First-principles data

At the PBEsol on HSE06 geometries level, a vacancy of N next to interstitial H in wurtzite AlN (P63mc) (charge -1, spin 1/2, about C1 symmetry, nucleus: N with 4 Al at 1.87 to 1.92 Å, 4.8 Å from the atom with the most spin) shows an isotropic hyperfine parameter A_iso of ¹⁴N of 22.3 MHz, a ¹⁴N anisotropic hyperfine constant b (A∥ = a + 2b) of 1.82 MHz, a ¹⁴N nuclear quadrupole coupling constant of -0.15 MHz and a ∫(ρ↑ − ρ↓) dV over the atom's Voronoi cell of 0.048 electrons. At the DFT-r2SCAN level, tantalum metal (Ta) (Im-3m) (tensile axis ∥ [110], all other σ_ij = 0) (remark: past the first instability in r2SCAN) shows a dilatation at 10% applied strain in tension of 3.3 %, a dilatation at 12.5% applied strain in tension of 4.7 %, a dilatation at 15% applied strain in tension of 6.1 %, a dilatation at 17.5% applied strain in tension of 7.5 %, a dilatation at 20% applied strain in tension of 8.8 % and a dilatation at 22.5% applied strain in tension of 10.4 %. At the DFT (LDA) level, rutile-structured TiO2 with 2 aluminum substituted for titanium and 2 interstitially incorporated hydrogen per 8 formula units (lowest in energy of the arrangements tried, relaxed to σ_ij = 0, P1 space group, indexed on the ideal rutile cell with a ≤ b) (remark: not checked against measurements) shows a unit cell parameter a of 4.412 Å, a b-axis lattice constant of 4.651 Å, a lattice constant c of 2.896 Å, a formula unit volume V_fu of 29.71 Å^3 and a max(abs(α − 90°), abs(β − 90°), abs(γ − 90°)) of 1.5 °. According to DFT-PBEsol, ReTaSi (P-62m) (after r2SCAN structural relaxation) has a G/A (ballistic) across (0001) of 0.532 ×10¹⁵ S/m², a G/A (ballistic) across (10-10) of 0.376 ×10¹⁵ S/m², a G/A (ballistic) across (11-20) of 0.378 ×10¹⁵ S/m² and a G/A (ballistic) across (10-11) of 0.523 ×10¹⁵ S/m². At the harmonic transition-state theory on optB88-vdW//rev-vdW-DF2 level, AlBr* → Al* + Br* on W(110) (remark: the same calculation in rev-vdW-DF2 missed its lab check on barriers; an earlier saddle may be higher) shows a base-10 logarithm of the forward reaction rate constant in s⁻¹ at 200 °C of 9.2, a base-10 logarithm of the forward reaction rate constant in s⁻¹ at 300 °C of 9.7, a base-10 logarithm of the forward reaction rate constant in s⁻¹ at 400 °C of 10.1, a log10 of the reverse rate coefficient in s⁻¹ per surface site at 300 °C, for unit coverages of the reacting species of 7.8 and a log10 of the reactive sticking coefficient at 300 °C of 0.0. At the r²SCAN ΔSCF on r²SCAN+rVV10 geometries level, a surface Si atom (bonded to 4 Ni and Si, and to F of the adsorbate; 0.1 Å above the adsorbate-free surface's top heavy atom) beside adsorbed atomic F on bare Pnma-NiSi(010) (shortest cell edge along b) (adsorbed at an areal density of 0.89/nm²) (remark: its lab check passed, but had no case like this; the thin slab distorts; the surface is metastable, as it has a lower form) shows a BE(Si 2p3/2) relative to the Fermi edge with single-line experimental calibration of 100.06 eV, a ΔBE(Si 2p3/2) vs. the substrate peak of 0.50 eV, an initial-state Si 2p3/2 chemical shift referenced to the substrate signal of 0.21 eV and a Si 2p3/2 final-state shift vs. the substrate line of 0.29 eV. At the DFT-r2SCAN level, a Zn atom (with a share of the trapped electrons; neighbours O at 1.98, 2.12 and 2.14 Å; nearest metal Zn at 2.57 Å; 1.67 Å from the defect) at an O vacancy (charge 0; the missing O was bonded to 1 In and 2 Zn; nearest metals Zn at 1.7 Å, Zn at 1.7 Å, In at 2.5 Å, Ga at 3.6 Å and Zn at 3.6 Å) in non-crystalline InGaZnO4 formed by cooling at 270 kelvin per picosecond (remark: not checked against measurements; a learned potential made the glass; with the core hole its sign may differ) shows an initial-state Zn 1s binding energy relative to the average for zinc in the defect-free film of 0.40 eV and a Zn 1s binding energy shift without final-state effects, relative to the same atom in the absence of the defect of 0.86 eV. At the r²SCAN+rVV10 level, w-AlN with 12.5% of the cation sites occupied by Mg and 12.5% by Hf (dopants in fully substituted c-axis columns) (Al36Mg6Hf6N48 periodic cell, no epitaxial constraint, relaxed lattice) shows a piezoelectrically stiffened longitudinal sound velocity along the c axis of 8.60 km s⁻¹. According to ωB97X-D3(BJ), gaseous SnMe2(SiH3) (name: dimethyl(silyl)tin) has a Hirshfeld partial charge on tin of 0.28 e, a stockholder (Hirshfeld) charge on each methyl ligand of -0.11 e, a silyl Hirshfeld charge of -0.06 e, a Hirshfeld spin population on the Sn atom of 0.72, a Hirshfeld N_α − N_β for each methyl ligand of 0.07 and a spin population on the SiH3 fragment from Hirshfeld analysis of 0.13. At the DFT-HSE06 level, a substitutional phosphorus impurity at the oxygen site (P_O) in monoclinic hafnium dioxide (O site surrounded by 4 Hf atoms averaging 2.20 Å away, m_tot(q = +5) = 0 μB, m_tot(q = +4) = 1 μB, q = +5 not in its ground-state configuration) (remark: it has rearranged away from the named sites; one charge is never the lowest (negative U); an unsure charge correction) shows a ΔQ in the one-dimensional configuration coordinate diagram (+5/+4) of 6.80 amu^½ Å and a peak atomic displacement for the +5/+4 charge-state pair of 0.87 Å. According to ωB97X-D3(BJ), the activated complex in the gas-phase protolytic reaction MoCl5 + (CH3)2NNH2 → Mo(CH3N(CH3)NH)Cl4 + HCl (along the doublet reaction coordinate) has a bond-forming H···Cl distance of 1.51 Å and a Mayer bond order (MBO) of the H–Cl bond being formed of 0.58. At the DFT-PBEsol level, vanadium (V, which isn't a vacancy) on Ir's site in fcc Ir (Fm-3m) (remark: this method missed its lab check) shows a ΔE_f at a hydrostatic volume change ΔV/V_0 = -1.5% of -57 meV, a ΔE_f at a hydrostatic volume change ΔV/V_0 = +1.5% of 50 meV, an E_f(ε) − E_f(0) for biaxial strain ε = -2% in the (111) plane of -130 meV, an E_f(ε) − E_f(0) for biaxial strain ε = +2% in the (111) plane of 84 meV, a ΔE_f at -1% strain under uniaxial stress along [100] of -18 meV and a ΔE_f at +1% strain under uniaxial stress along [100] of 13 meV. Experimentally, TaC (Fm-3m) has a work function of 3.8 eV. According to DFT-r2SCAN, the (110) surface plane of tantalum monocarbide (TaC) (Fm-3m) (bulk cleaved between atomic layers separated by 1.58 Å, 15.8 Å slab with Ta and C in each outermost layer, after relaxation in the 1×1 in-plane cell) (remark: may depend on the slab's thickness; r2SCAN probably overstates the clean faces' magnetism) has an electron work function of 3.97 eV. At the RPBE-D3//r²SCAN+rVV10 level, adsorption system of F2 on hydroxylated TiO2(001) (anatase), 4.7 terminal OH nm^-2 (coverage 0.78 per nm², reacted: split into 2 × F (on Ti), 1 F-F bond opened) (remark: not checked against measurements; the real surface's reconstruction is left out; other products may be lower) shows a reactive adsorption energy E_ads vs. gas-phase adsorbate (more negative = stronger binding) of -1.97 eV. According to CCSD(T)//PBE0-D3(BJ), the gas-phase reaction InMe2Et → InHMe2 + C2H4 (remark: not checked against measurements) has a heat of reaction at 298 K (ΔH, negative if exothermic) of 97.8 kJ mol⁻¹. According to DFT-PBEsol, polar orthorhombic (Pca21) Hf0.5Zr0.5O2 with Sc on 6.25% of the cation sites and compensating vacancies on 1.56% of the O sites (coherently strained (111) film, -2% biaxial, disorder represented by one Hf15Zr15Sc2O63 quasirandom cell, single ferroelectric domain, 1-axis long, 3-axis parallel to the fluorite-referenced polarization) (remark: not checked against measurements) has an elastic stiffness constant C11 of 405 GPa, an elastic stiffness constant C22 of 391 GPa, an elastic stiffness constant C33 of 385 GPa, an elastic stiffness constant C23 of 139 GPa, an elastic stiffness constant C13 of 138 GPa and an elastic stiffness constant C12 of 176 GPa. At the rev-vdW-DF2 level, the CH3CNCH* → CH3CNC* + H* step on the Ni-terminated δ-Ni2Si(100) slab (axes b < a < c) (remark: this method missed its lab check) shows an E_a from the adsorbed reactant of 0.58 eV. At the HSE06 on r²SCAN+rVV10 geometries level, Sc/Nb co-doped tetragonal ZrO2 (P42/nmc) with 12.5% Sc and 12.5% Nb on the cation sites (fully relaxed Zr24Sc4Nb4O64 supercell, one special quasi-random structure) (remark: not checked against measurements) shows an E_HOMO − E_HOMO(polar Pca2_1 phase), anion-aligned of -0.19 eV and a lowest unoccupied level relative to that of the polar Pca21 phase, aligned at the anions of 0.12 eV. At the r²SCAN+rVV10 level, one Ag atom on free-standing monolayer h-BN with a 21.8° tilt boundary of pentagons and heptagons, with B-B bonds (remark: not checked against measurements) shows a ΔE‡ for downward passage through the sheet, relative to the landing site on the upper face of 5.45 eV and a ΔE‡ for upward passage through the sheet, relative to the landing site on the lower face of 5.21 eV. According to scalar-relativistic PBE0, the isolated neutral He–Te diatomic system (lowest electronic state found, relative to the separated-atom limit) (remark: not checked against measurements) has an interatomic potential energy U(r) at r = 0.35 Å of 624.3 eV, an interatomic potential energy U(r) at r = 0.4 Å of 444.8 eV, an interatomic potential energy U(r) at r = 0.45 Å of 327.2 eV, an interatomic potential energy U(r) at r = 0.5 Å of 247.5 eV, an interatomic potential energy U(r) at r = 0.6 Å of 149.5 eV and an interatomic potential energy U(r) at r = 0.7 Å of 92.82 eV. According to optB88-vdW//rev-vdW-DF2, the splitting of surface-bound Al(C2H5)(acac) into Al(C2H5) and acac adsorbates on the Al3Sc(111) surface terminated by aluminum and scandium (acac: acetylacetonate) (remark: the same calculation in rev-vdW-DF2 missed its lab check; the saddle has no imaginary mode on a rigid slab) has an E_a from the adsorbed reactant of 0.52 eV. According to RPBE, tungsten disilicide (WSi2) (I4/mmm) (C11b crystal, shear plane (001), shear direction [100], cell otherwise free to relax) (remark: not checked against measurements; in r2SCAN an instability sets in before the peak) has an engineering shear strain at peak shear stress of 25.4 %. At the r²SCAN+rVV10 level, wurtzite GaN with Yb on 4.17% of the cation sites (stress-free, one quasi-random Ga46Yb2N48 cell, lowest unconstrained path found for polarization reversal in 48 formula units) (remark: not checked against measurements) shows a ferroelectric switching energy barrier of 114.4 meV per formula unit. At the DD-PBE0 on HSE06 geometries level, Zn on In's site next to a vacancy of In in bixbyite In2O3 (Ia-3) (charge -1, spin 1/2, on the In site with 6 O at a mean 2.18 Å and the In site with 6 O at a mean 2.19 Å, about C1 symmetry, nucleus: In with 6 O at 2.11 to 2.47 Å, 2.47 Å from the atom with the most spin) shows an indium-115 quadrupole coupling constant eQV_zz/h of 292 MHz and a ∫(ρ↑ − ρ↓) dV over the atom's Voronoi cell of -0.002 electrons.